DFT (r2SCAN) predicts that Ni2SnO4 (space group Fd-3m) has an effective mass of electrons of 0.33 mₑ.
DFT (LDA) gives orthorhombic Ni$_{4}$Cu$_{3}$Al$_{7}$ (space group #38) a density of states N(E) averaged over approximately E$_{F}$ ± 0.4 eV of 0.269 states/eV per atom.
DFT (PBEsol) predicts that a hexagonal Ru$_{3}$Ir(10-10) slab (space group #194) (9.3 Å thick film) has a γ$_{surf}$ of 3.42 J m⁻².
PET-OMat-S (machine-learned potential) predicts that Nb4SnAuC2 (space group C2/m) has a Debye temperature from elastic constants of 382.3 K.